S substituting for Co at the Σ11 (113)[1-10] symmetric tilt grain boundary in fluorite CoSi2 (one solute atom per 0.94 nm²) was studied in r2SCAN meta-GGA (remark: not checked against measurements; the solute relaxes over 1 Å off that site), where its ΔE_seg for the lowest-energy segregation site, bulk CoSi2 substitutional reference (negative = attractive) equals -0.77 eV. Within r2SCAN meta-GGA, S substituting for Co at the coincidence interface of Si-terminated CoSi2(111) with N-terminated wurtzite AlN(000-1) (areal solute density 1/1.10 nm⁻², commensurate 9:13 surface cells, θ = 13.9°, ε(AlN) = 0.7%, 0.7%) (remark: not checked against measurements; an idealized interface, with no sites tried inside the AlN; the solute relaxes over 1 Å off that site) is found to have a ΔE_seg for the lowest-energy segregation site, bulk CoSi2 substitutional reference (negative = attractive) of -0.70 eV. Within r2SCAN meta-GGA, Cl substituting for Co at the coincidence interface of Si-terminated CoSi2(111) with Ta-terminated WC-type TaN(0001) (substituting for Co 0.5 Å from the interface plane, one solute atom per 0.86 nm², matched at 7:12 surface cells, rotated by 10.9°, TaN strained by -2.2% and -2.2%) (remark: not checked against measurements; an idealized interface, with no sites tried inside the TaN) is found to have an impurity segregation energy with respect to a substitutional lattice site in bulk CoSi2 (negative if bound) of 0.64 eV.